Computed values

Q: What does rev-vdW-DF2 give for the band of the bend of OH bonded to Si (mixed with the Si-O stretch of OH bonded to Si; motion of the slab's own bonds; the lower in wavenumber of 2 such; 2 modes per cell) at the reacting site after the step O-H* + O-Ru(C5H5)* → (O)2Ru* + CpH (earlier: RuCp2 binds at O-H and loses Cp as CpH) on amorphous SiO2 with 4.1 OH/nm² (in-plane cell area of 1.5 nm²) (remark: such values missed their lab check in r2SCAN+rVV10; one small patch, and a learned potential made the glass; the product may have lower forms)?
A: The intensity-weighted band centre (harmonic) is 851 cm-1.

Q: What does HSE06 ΔSCF on r2SCAN+rVV10 geometries give for a C atom (in C2H6N; bonded to 3 H and N; one of 2 alike) of the adsorbed product of the step Ta(NMe2)5 → Ta(NMe2)4* + NMe2* on clean monoclinic HfO2(-111) slab (at a coverage of 0.76/nm²) (remark: not checked against measurements; the product may have lower forms)?
A: The ΔEB(C 1s) relative to C bonded to 3 H and N in the free Ta(NMe2)5 molecule is -0.60 eV.

Task: estimate the HSE06-D3(BJ)//r2SCAN+rVV10 result for the reaction O-H* + O-Mg(C5H5)* → (O)2Mg* + CpH (later ligand exchange; following O-H* + MgCp2 → O-Mg(C5H5)* + CpH; the grafted Mg is bonded to one O and one OH of the surface) on amorphous InGaZnO4 with 6.9 OH/nm² (A = 1.16 nm² per surface cell) (remark: r2SCAN+rVV10 missed its lab check on barriers; may be largely strain; one patch of a glass that a learned potential made; the path ends above the lowest product, and the step's own rise may be far lower).
Answer: overall barrier height, largest energy difference between any state and a later, higher one, counting desorption 1.29 eV

Q: What does PBEsol on rescaled r2SCAN geometries give for a freestanding 0.39-nm-thick (001)-oriented thin film of tetragonal W2N (I4_1/amd) (6-atomic-layer slab, W-terminated on both sides, unrelaxed spacing of 0.14 Å to the subsurface N layer)?
A: The N(EF) is 0.494 states/(eV atom).

Task: estimate the r2SCAN+rVV10 result for the etch step (*Ge)2GeBr2 + HBr(g) → (*Ge)GeBr3 + *GeH (HBr breaking the Ge-Ge back bond; once the site has reacted with 1 HBr) on Br-Ge(100) surface (2×1, 1 Br on each dimer atom) (simulation cell of 1.28 nm²) (remark: includes the strain of a crowded layer; its k-points omit Γ, so the gap may be too wide).
Answer: HOMO level of the slab before the etch step (E_vac = 0) -6.05 eV and LUMO level of the slab before the etch step (E_vac = 0) -4.80 eV

Q: What does DD-PBE0 on HSE06 geometries give for Bi on Zr's site in monoclinic ZrO2 (P21/c) (charge 0, spin 1/2, about C1 symmetry, nucleus: O with 2 Zr at 2.05 to 2.14 Å and 1 Bi at 2.13 Å, 2.13 Å from the atom with the most spin) (remark: this charge is never the stable one)?
A: The isotropic hyperfine interaction with the oxygen-17 nucleus is -44.7 MHz, the ¹⁷O dipolar hyperfine coupling T (A∥ = a_iso + 2T) is -18.1 MHz, the quadrupolar coupling constant χ of oxygen-17 is -4.12 MHz and the net spin within the atom's Voronoi cell is 0.107 electrons.

Task: estimate the PBE0-D3(BJ)/SMD//B3LYP-D4 result for the aqueous cleavage of the Si-Ge bond of Si(OH)-Ge at a corner of a ten-atom cage cut from silicon and capped with H, as on a (111) face, with Si elsewhere (a cluster model of SiGe) by water (model with 3 extra explicit waters, reacting directly in pure water without forming an adduct) (remark: this method missed its lab check; the change with temperature is unreliable; ωB97M-V's barriers for Ge and SiGe are far above those from measured etch rates).
Answer: log10 of the Eyring rate constant per bond (s⁻¹) in pure water at 80 °C 0.1 and log10 of the Eyring rate constant per bond (s⁻¹) in pure water at 160 °C 0.9

Task: estimate the r2SCAN on HSE06 geometries result for Si-site Cr in zinc-blende SiC (3C polytype, charge +1, spin 1/2, about D2d symmetry, nucleus: C with 1 Cr at 1.90 Å and 3 Si at 1.90 to 1.92 Å, 1.9 Å from the atom with the most spin, mean of 4 alike).
Answer: net spin within the atom's Voronoi cell -0.042 electrons

Task: estimate the rev-vdW-DF2 result for NH3 adsorbed on Rh(100).
Answer: nearest surface Rh distance from adsorbate N 2.14 Å and N–H bond distance in the adsorbate 1.02 Å

Q: What does transition-state theory on r2SCAN+rVV10 give for the reaction SiH3(g) + H* → SiH4(g) (abstraction by a radical) at a surface C atom on H-terminated C(001)-2×1 diamond (A = 1.01 nm² per surface cell) (remark: this method missed its lab check on barriers)?
A: The log10(rate/s⁻¹) per free site from the gas at 1 Torr, 700 °C is 1.5, the log10(rate/s⁻¹) per free site from the gas at 1 Torr, 900 °C is 2.1 and the log10(rate/s⁻¹) per free site from the gas at 1 Torr, 1100 °C is 2.5.

Q: What does rev-vdW-DF2 give for the reaction Ru(dmpd)2* → Ru(dmpd)* + dmpd* on Ru(10-11) (dmpd: 2,4-dimethylpentadienyl) (remark: this method puts whole depositions too far uphill)?
A: The energy of reaction with all species adsorbed separately is -3.90 eV.

Task: estimate the LAK on r2SCAN geometries result for a Zn atom (bonded to 3 O; 3.88 Å from the defect) at an O vacancy holding one H (charge -1; as H on metal; the missing O was bonded to 2 In, 1 Ga and 1 Zn; nearest metals Ga at 1.8 Å, In at 2.1 Å, In at 2.2 Å, Zn at 2.2 Å and In at 3.5 Å) in non-crystalline In–Ga–Zn oxide with [In]:[Ga]:[Zn] = 5:1:3 (remark: such values missed their lab check; a learned potential made the glass; it may ionize in a larger cell; metals trap two of the electrons, and in HSE06 such forms are almost never as stable as charge +1).
Answer: ⁶⁷Zn quadrupole coupling C_Q (eQV_zz/h) 56.9 MHz

Q: What does r2SCAN give for N-site S paired with Ga-site Li in wurtzite GaN (spin-polarized, total moment 1 μB at charge state 0 and 0 μB at charge state -1) (remark: such energies were too low in their lab check)?
A: The Eem^vert (e⁻ capture, initial q = 0) is 1.53 eV and the vertical excitation energy from the VBM to the defect level, initial charge state 0 is 0.83 eV.

Q: What does r2SCAN molecular dynamics give for one impact of a neutral 25 eV C atom on bare Si(100), with buckled dimers (p(2×2)) (incident along the normal, aimed at a point 0.1 Å from the highest Si atom, on a line that passes 0.10 Å from Si at the top and 1.82 Å from Si 1.4 Å below the top, slab at 0 K, depths below the host's highest atom, negative above it) (remark: one trajectory, not a mean)?
A: The instantaneous slab kinetic energy (t = 22.1 fs) is 19.20 eV, the instantaneous slab kinetic energy (t = 29.5 fs) is 18.82 eV, the instantaneous slab kinetic energy (t = 70.1 fs) is 10.25 eV and the instantaneous slab kinetic energy (t = 488.4 fs) is 3.89 eV.

Task: estimate the RPBE//r2SCAN+rVV10 result for the reaction Zr* + 4 F* + 3 C2H6(g) → Zr vacancy + ZrF(C2H5)3(g) + 3 HF(g) at a top Zr atom (originally bonded to 6 F) on (-111) crystal plane of beta-phase ZrF4, as a surface (surface area of 1.80 nm² per cell) (remark: r2SCAN+rVV10 missed its lab check on which materials etch).
Answer: overall reaction energy per removed atom 8.20 eV

Task: estimate the LDA on PBEsol geometries result for a random distribution of Sn on the Al sublattice of tetragonal Al2Cu (I4/mcm) (defect-to-lattice-site ratio 24.8:100, corresponding to 37% of the aluminum positions).
Answer: N(EF) 0.28 states/(eV atom)

Q: What does ωB97M-V/C-PCM//B3LYP-D4 give for the aqueous cleavage of the Si-N bond of Si(NHSiH3)(NH2)2-NH2 (a cluster model of silicon nitride) by F⁻ with NH4⁺ (3 further explicit waters, etchant at 1 mol/L, its parts already together, associative path) (remark: this method missed its lab check; the change with temperature is unreliable; ωB97M-V's Si-N barriers are far below those from measured etch rates)?
A: The per-bond log10 TST rate (rate in s⁻¹) for 1 M preassociated etchant at T = 80 °C is 5.0.

Task: estimate the RPBE ΔSCF on r2SCAN+rVV10 geometries result for an N atom (bonded to 2 C and Si) of intact adsorbed SiH3(NiPr2) on uncovered (110) face of tungsten (at a coverage of 0.88/nm²) (remark: its lab check passed, but had no case like this; partly dissociated, with a bond stretched by over 18%; at best metastable, as a reacted form is lower).
Answer: N 1s core-level binding energy relative to EF (calibrated against one experimental peak) 398.06 eV

Q: What does r2SCAN on HSE06 geometries give for Cr on La's site in hexagonal La2O3 (P-3m1) (charge -2, spin 5/2, about C1 symmetry, nucleus: La with 7 O at 2.39 to 2.76 Å, 5.4 Å from the atom with the most spin) (remark: hardly checked against measurements for such a metal; this charge is never the stable one; the ground state is unsure; the isotropic part lacks core polarization)?
A: The isotropic hyperfine constant a_iso of ¹³⁹La is 3.00 MHz and the lanthanum-139 axial hyperfine parameter b (with A∥ = a + 2b) is 0.27 MHz.

Q: What does r2SCAN give for an In atom (bonded to 6 O at 2.06 to 2.42 Å) in amorphous In-Zn-O with In:Zn = 1:2 (quenched, defect-free, sample ID 7) (remark: such values missed their lab check, which had only other elements; a learned potential made the glass)?
A: The C_Q (e²qQ/h) of ¹¹⁵In is -211 MHz and the asymmetry parameter of the nuclear quadrupole interaction is 0.89.

Task: estimate the HSE06 result for Ga-site Sb in zinc-blende GaAs (F-43m) (lowest-energy configuration for each charge state).
Answer: trap level Et − Ev (1+/0) 1.09 eV, linear pressure coefficient of ε(+1/0) − E_VBM 19 meV/GPa and ∂(E_CBM − ε(+1/0))/∂P 98 meV/GPa

Q: What does rev-vdW-DF2 give for CH3O adsorbed on Ir(111) precovered with 3.9 CO per nm² (1.03 nm² cell) (remark: this method missed its lab check on clean surfaces)?
A: The E_form (ref. CH4(g), H2O(g), H2(g)) is 1.26 eV and the shift in adsorption energy vs. the clean surface (positive if weaker) is 0.14 eV.

Task: estimate the r2SCAN result for an In atom (bonded to 4 O; 3.21 Å from the defect) at an O vacancy (charge 0; the missing O was bonded to 2 In and 1 Ga; nearest metals In at 1.6 Å, Ga at 1.6 Å, In at 2.3 Å, In at 3.2 Å and Ga at 3.5 Å) in amorphous In-Ga-O with In:Ga = 3:1 (remark: not checked against measurements; a learned potential made the glass; with the core hole its sign may differ).
Answer: In 1s binding energy shift in the initial-state approximation, relative to the In mean in the pristine film 0.23 eV and initial-state indium 1s core-electron binding energy minus that of the same atom without the defect -0.02 eV

Task: estimate the HSE06-D3(BJ)//r2SCAN+rVV10 result for the reaction H2O(g) → OH* + H* (dissociative adsorption; OH goes to the In atom and H to the P atom) at two top atoms that face each other across a trough (bare In and bare P) on bare InP(110) (in-plane supercell area of 1.47 nm²) (remark: its k-points omit Γ, so the gap may be too wide).
Answer: theoretical gap between the highest occupied and lowest unoccupied levels of the unreacted thin slab (surface states included) 2.37 eV, E_HOMO (slab, vs. vacuum, before reaction) -5.83 eV, vacuum-aligned lowest empty level of the slab before the surface reaction -3.46 eV, theoretical thin-slab Eg at the TS including surface states 2.36 eV and theoretical electronic gap of the thin slab model with its surface states after reaction and before any product desorbs 2.34 eV